Simulation summary

With r2SCAN, we obtain for PbO2 (0001) (space group R-3m) a surface energy of 0.17 J/m².